Computed values

We ran r2SCAN + Boltzmann transport with a constant relaxation time on HfOsGe in P-62m (cell and coordinates from the r²SCAN meta-GGA) (remark: this method missed its lab check on Hall coefficients for a constant mean free path; a component's sign depends on the scattering that is assumed; so anisotropic that a polycrystal's value can lie far from the mean) and found that its ordinary low-field Hall coefficient RH for B ∥ a at 295 K (negative for electrons) is 0.888 ×10⁻¹⁰ m³/C, its initial slope dρ_H/dB of the ordinary Hall resistivity at 295 K for B ∥ c (negative if electron-like) is -18.7 ×10⁻¹⁰ m³/C and its ordinary RH at 295 K (low-field limit, directional average, negative if electron-like) is -5.63 ×10⁻¹⁰ m³/C.
We ran LDA on Y-doped tetragonal (P42/nmc) Hf0.5Zr0.5O2 with Y on 12.5% of cation sites and compensating vacancies on 3.12% of O sites (in-plane lattice fixed to the polar phase's (111) plane at -2% biaxial strain, most stable orientation of this phase, one Hf14Zr14Y4O62 special quasirandom structure) (remark: not checked against measurements) and found that its ε∞ (mean) is 5.24.
When the gas-phase dissociative electron attachment e⁻ + MoMeF3 → MoMeF2⁻ + F is calculated with r2SCAN-D4//ωB97X-D3(BJ) (remark: not checked against measurements), the 0 K thermochemical threshold energy is 4.24 eV.
When the reaction Al(acac)I2* → Al(acac)I* + I* on Al/Co-terminated CoAl(110) (acac: acetylacetonate) is calculated with optB88-vdW//rev-vdW-DF2 (remark: the same calculation in rev-vdW-DF2 missed its lab check; an adsorbate has partly split; the barrier may be far too high, as the path may not begin at the reactant's lowest pose), the Ea from the adsorbed reactant is 1.03 eV.
We ran r2SCAN on r2SCAN+rVV10 geometries on an N atom (in H3N2; bonded to H and N, and to 2 Mo of the surface) of the adsorbed product of the step N2H4 → NHNH2* + H* (N2H4 dissociates at a bond to H) on Mo(110), with half a layer of O in threefold hollows (2×1) (coverage 0.89 per nm²) (remark: the product may have lower forms) and found that its N Bader charge (ground state) is -0.85 e, its Bader charge on N in the core-hole state, including the charge of the hole is -0.89 e and its Bader electrons gained by the adsorbate upon core-hole creation (overestimates the charge transfer) is 0.58.
We ran HSE06 ΔSCF on r2SCAN+rVV10 geometries on a surface N atom (bonded to 3 H and Al; donating an H bond to Cl, donating 2 H bonds to N; 0.1 Å below the adsorbate-free surface's top heavy atom) beside reacted HCl (split into Cl (with no bond to the surface) and H (on N)) on AlN(0001), with NH2 on three in four of the top Al atoms and NH3 on the rest (coverage 1.00 per nm²) (remark: its lab check passed, but had no case like this; the slab has an unscreened polarization field; the slab's own field lowers the top's lines by roughly 0.55 eV against the substrate's; other products may be lower) and found that its N 1s BE (vs. E_vac of the adsorbate-free surface, one-point calibration to experiment) is 402.99 eV and its N 1s CLS relative to the substrate component is 2.23 eV.
We ran binary-encounter-Bethe (BEB) theory on Hartree-Fock orbitals with an ωB97M-V threshold on gaseous GaCl3(OMe2) (name: trichloro(dimethyl ether)gallium) (remark: not checked against measurements) and found that its total electron-impact ionization cross section at 100 eV is 17.8 Å², its total electron-impact ionization cross section at 200 eV is 14.3 Å², its total electron-impact ionization cross section at 500 eV is 8.61 Å² and its total electron-impact ionization cross section at 1000 eV is 5.31 Å².
We ran r2SCAN on wurtzite GaN alloyed with Mg and Ge at 12.5% and 12.5% of the cation sites, respectively (zero external stress, random alloy modelled by one Ga36Mg6Ge6N48 SQS) (remark: the same calculation in r2SCAN+rVV10 missed its lab check) and found that its electronic dielectric constant in the basal plane is 5.33 and its optical dielectric constant along the c-axis is 5.50.
We ran r2SCAN+rVV10 on the band of the Si-H stretch of SiH3 bonded to Ge (2 modes per cell) at the reacting site after the step Si2H6(g) → SiH3* + SiH3* (at two bonded surface atoms (bare Ge and bare Ge)) on otherwise hydrogen-covered silicon (110) face (in-plane cell area of 1.3 nm²) (remark: the product may have lower forms) and found that its intensity-weighted band centre (harmonic) is 2245 cm-1, its anharmonic vibrational frequency in the Morse approximation is 2169 cm-1 and its harmonic wavenumber with deuterium substituted for hydrogen is 1619 cm-1.
When ReBe2 in P6_3/mmc is calculated with r2SCAN + SOC + Boltzmann transport (remark: the same calculation in r2SCAN missed its lab check), the electron-phonon resistivity at 295 K along [100] is 18.9 μΩ-cm, the phonon-limited electrical resistivity along c at 295 K is 13.4 μΩ-cm and the average electrical resistivity over crystal directions at 295 K, phonon scattering only is 16.6 μΩ-cm.
We ran scalar-relativistic r2SCAN on a pair of neutral F and Hg atoms in vacuum (lowest-energy state found, μ > 0 for Hg(δ+) polarity) and found that its μ(R = 0.6 Å) is 2.38 D, its μ(R = 0.7 Å) is -1.72 D, its μ(R = 0.8 Å) is -1.92 D, its μ(R = 0.9 Å) is -1.66 D, its μ(R = 1 Å) is -1.30 D and its μ(R = 1.1 Å) is -5.61 D.
We ran r2SCAN on HfO2 (polar orthorhombic, Pca2_1) co-doped with La on 6.25% and Y on 6.25% of cation sites, with charge-compensating vacancies on 3.12% of the O sublattice (zero external stress, random alloy modelled by one Hf28La2Y2O62 SQS) and found that its εr^S (static, mean) is 23.5, its clamped static relative permittivity along a (long axis) is 20.2, its static dielectric constant along b at fixed strain is 23.9 and its clamped static relative permittivity along the polar axis c is 26.4.
We ran DD-r2SCAN on Pd on In's site in bixbyite In2O3 in Ia-3 (in its lowest form at each charge) (remark: not checked against measurements) and found that its minimum eigenvalue of the elastic dipole tensor P(q = +1), electron chemical potential at the VBM (positive for a defect that expands the host) is -8.1 eV, its intermediate principal value of the elastic dipole tensor (positive = expansive) for charge state +1, Fermi level at the VBM is -8.1 eV and its largest principal value of the elastic dipole tensor in charge state +1 with the Fermi level at the VBM (positive for lattice expansion) is -6.3 eV.
When Al in Fm-3m (in shear on (001) along [110], other stresses relaxed) is calculated with r2SCAN (remark: not checked against measurements; in r2SCAN an instability sets in before the peak), the γ_eng at τ_peak is 22.5 %.
When Al on Si's site next to a vacancy of C in 4H-SiC in P63mc (4H polytype, charge 0, spin 1/2, on the hexagonal site of C and the quasi-cubic site of Si, about Cs symmetry, nucleus: Al with 3 C at 1.96 to 1.97 Å, part of the defect, 3.11 Å from the atom with the most spin) is calculated with HSE06 (remark: the isotropic part lacks core polarization), the smallest-magnitude principal component of A(²⁷Al) is -12.4 MHz, the intermediate-magnitude principal value of the ²⁷Al hyperfine tensor is -14.4 MHz and the largest-magnitude principal component of A(²⁷Al) is -17.2 MHz.
We ran CCSD(T)//ωB97X-D3(BJ) on gaseous RhH2Cl (name: chlorodihydridorhodium) (remark: not checked against measurements; a species has a lower, rearranged form) and found that its VIE is 9.49 eV, its vertical first electron affinity is 1.31 eV and its adiabatic electron affinity EA_ad is 2.42 eV.
We ran LAK + Landauer transport on Si substituting for Sc at the Σ3 (112)[1-10] symmetric tilt grain boundary in L12 Al3Sc (solute concentration per unit boundary area: 0.61 nm⁻²) (remark: the same calculation in r2SCAN missed its lab check on pure metals' clean boundaries; may not be converged) and found that its added area-specific resistance vs. the undoped boundary is 0.040 fΩ m², its RA product is 1.81 fΩ m², its average reflection probability R is 50.5 % and its areal Landauer conductance is 0.2782 ×10¹⁵ S/m².
When the F-for-O substitution in amorphous In-Zn oxide with 1 In to every 3 Zn (O site originally coordinated by three Zn at 1.95, 1.99 and 2.04 Å and one In at 2.08 Å) is calculated with HISS (remark: a learned potential made the glass; not checked against measurements; one site in one model; may include the glass's own relaxation; the ion has left its site, so it's more like an interstitial near a neutral vacancy), the (+/-) level's depth below the conduction band minimum is -0.41 eV.
When CH2OH(ads) → HCHO(ads) + H(ads) on Si-terminated NbSi2(10-12) is calculated with harmonic transition-state theory on rev-vdW-DF2 (remark: this method missed its lab check on barriers), the lg(k_fwd/s⁻¹) at 200 °C is 6.4, the lg(k_fwd/s⁻¹) at 300 °C is 7.5 and the lg(k_fwd/s⁻¹) at 400 °C is 8.3.
When polar orthorhombic Pca2₁ HfO2 with La on an Hf site paired with a vacant O site at the 180° domain wall on (010) (tetragonal mode flipped at the wall with zero polar-layer shift (local Pbca stacking), total defect charge +1, sites (0, 0, 0) and (0.25, -0.25, 0.25) of the nonpolar prototype cell, 3-fold O site, areal pair density 1/(53 Å²)) is calculated with HSE06 on r2SCAN+rVV10 geometries (remark: not checked against measurements; the defect's form is only metastable; a lower form on the path isn't counted; uncorrected for its images' field, which can attract the wall), the defect–wall interaction energy, with attraction counted as positive is -0.040 eV.
We ran B3LYP-D4/C-PCM with 12 explicit outer waters on the monocation [Sr(H3SiO4)(H2O)6]⁺ in water solution (dodecahedral, singlet, ligand bound by 1 O and 1 OH, protonated at O ×2 and coordinated O; ligand, in any protonation state: silicate) and found that its mean bond length from Sr to the ligand's OH is 2.604 Å, its avg. d(Sr–O_ligand) is 2.653 Å, its mean bond length ⟨Sr–Ow⟩ is 2.658 Å, its number of solute–H···OH₂ hydrogen bonds to the outer waters is 12 and its hydrogen-bond number NHB (donor: outer waters, acceptor: solute) is 5.
When (cyclopentadienyl)tris(dimethylamido)hafnium adsorbed on a full inhibitor layer of 3-hexyne (bound by hexyne → C6H9* + ½ H2; 3.2 per nm²) on bare ruthenium(0001) (1.57 nm² supercell, gas pressure 10 Pa) is calculated with transition-state theory on rev-vdW-DF2//r2SCAN+rVV10 (remark: not checked against measurements; with estimated vibrations), the log10(equilibrium coverage) of the molecularly adsorbed species at 250 °C, as a fraction of sites and with reactions neglected is -9.1.
We ran optB88-vdW//rev-vdW-DF2 on the (310) face of nickel disilicide in Fm-3m (remark: not checked against measurements; in this method the crystal is unstable against its neighbouring phases) and found that its surface energy is 1.34 J/m².
We ran RPBE on a Si dangling bond (backed by three O) near the interface of SiO2 on the polar faces of 4H-SiC (4.6 Å into the amorphous SiO2 from interface 1, the Si face, (0001), of 4H-SiC against SiO2, total charge 0, reaction: Si• + HF → Si-F + H) (remark: one path at one site in one model; the released atom ends up bonded, not free; an end point may not be fully relaxed; more than one step, with one saddle converged; not checked against measurements) and found that its transition-state energy relative to the isolated neutral dangling bond and gas-phase HF is 0.92 eV.
We ran PBEsol on monoclinic HfO2 (P21/c) (epitaxially strained to the (111) plane of the polar phase at +3% biaxial strain, in its own lowest-energy orientation) (remark: not checked against measurements) and found that its ΔE vs. polar Pca21 film is -59.5 meV per formula unit.
We ran HSE06 on r2SCAN geometries on an O atom (neighbours Zn at 1.91 Å (which has 4 O), Zn at 1.99 Å (4 O), Zn at 2.08 Å (4 O), In at 2.27 Å (6 O); 2.49 Å from the defect) at an O vacancy holding two H (charge +1; as two H on metals; the missing O was bonded to 1 In and 3 Zn; nearest metals Zn at 2.0 Å, Zn at 2.1 Å, In at 2.2 Å, Zn at 2.8 Å and Zn at 3.3 Å) in In-Ga-Zn oxide (amorphous, 3:1:1 metal atomic ratio) (remark: a learned potential made the glass; the structure isn't a minimum in HSE06; this form is never the stable one in HSE06) and found that its isotropic ¹⁷O hyperfine constant a_iso is -13.6 MHz, its smallest-magnitude principal component of the oxygen-17 hyperfine interaction is 11.6 MHz, its ¹⁷O HFC tensor principal value of intermediate magnitude is 12.0 MHz and its ¹⁷O hyperfine tensor eigenvalue of greatest magnitude is -64.3 MHz.
When the nitrogen interstitial in IGZO in P2/m (Ga and Zn ordered in rows, charge +1, spin 1, about Cs symmetry, nucleus: Ga with 5 O at 1.87 to 2.11 Å, 2.59 Å from the atom with the most spin) is calculated with PBEsol on HSE06 geometries (remark: this charge is never the stable one; the isotropic part lacks core polarization), the gallium-69 contact hyperfine constant is 28.3 MHz and the Ga-69 dipolar hyperfine constant A_dip (A∥ = A_iso + 2A_dip) is 2.64 MHz.
We ran a collision-limit estimate on ωB97M-V//PBE0-D3(BJ) on the gas-phase reaction HfCl3(NH2) → HfCl2(NH2) + Cl (remark: not checked against measurements) and found that its upper limit of log10 k∞ (k∞ in s⁻¹) at 200 °C is -39.8, its upper limit of log10 k∞ (k∞ in s⁻¹) at 300 °C is -30.0 and its upper limit of log10 k∞ (k∞ in s⁻¹) at 400 °C is -23.1.
When antipolar Pbca-HfO2 with 3.12% of the host cations replaced by yttrium and 3.12% by tantalum (zero external stress, random alloy modelled by one Hf30YTaO64 SQS) is calculated with PBEsol (remark: not checked against measurements), the calculated band gap (counting any defect levels) is 3.78 eV.
We ran ωB97M-V//ωB97X-D3(BJ) on the reaction Nb(NH2)2(g) + e⁻ → Nb(NH2)(g) + NH2⁺(g) + 2e⁻ (remark: not checked against measurements) and found that its 0 K thermochemical threshold energy is 15.12 eV.
When one Sn atom on free-standing pristine monolayer InSe (where it lands, in a periodic sheet of 64 atoms) is calculated with r2SCAN+rVV10, the top filled electronic level, measured from the vacuum level on the side where the atom sits is -5.03 eV and the E_LUMO − E_vac (atom side) is -3.88 eV.
When hydrogen interstitial defect in a-In-Zn-O, In/Zn = 2/1 (realization no. 4 of the 168-atom cell, electron chemical potential at the CBM, atomic reference ½H2) is calculated with DD-PBE0 (remark: a learned potential made the glass; not checked against measurements), the defect formation energy at the lowest-energy site, q = +1 is -1.37 eV, the most-stable-site formation energy (charge -1, only hydridic H counted at -1) is 0.38 eV and the minimum formation energy across sites in the -1 charge state (O–H configuration with two electrons trapped nearby) is -0.06 eV.